Task: estimate the AM05 result for the strontium actinium gallium oxide SrAcGaO4 (I4mm).
Answer: average high-frequency dielectric constant 4.427, long-wavelength refractive index n_∞ averaged over polarisation directions 2.104 and birefringence n_∥ − n_⊥ relative to the optic axis 0.009

Q: What does GW (G0W0 from PBEsol) give for ordered AlP0.5As0.5 (P2_1/m) (at the lattice parameters of Ga2PAs)?
A: The calculated direct gap E_g,dir is 0.775 eV.

Q: What does DFT (PBEsol) give for BrClCsHgI (P2_1/m) (remark: doubtful: the cell and its end members may not have kept one structure)?
A: The enthalpy of mixing ΔH_mix from the P21/m end members CsHgBrI2 and CsHgBrCl2 is -1.106 meV/atom.

Task: estimate the DFT (PBEsol) result for the cadmium magnesium sulfide Cd2MgS3 (Imm2).
Answer: E_form -0.88 eV atom⁻¹

Q: What does r2SCAN+rVV10 give for Ca2LaNbO6 (R3)?
A: The volume per atom is 14.2 A^3/atom.

Task: estimate the r2SCAN meta-GGA result for the scandium rhodium telluride ScRhTe (F-43m) (+0.75% (001) biaxial strain).
Answer: volume per atom 20.8 A^3/atom

Q: What does HISS give for Mg4S2SeTe (Cm)?
A: The calculated energy band gap is 3.26 eV.

Q: What does HSE12+SOC give for As5In8PSb2 (R3m)?
A: The calculated energy band gap is 0.00 eV.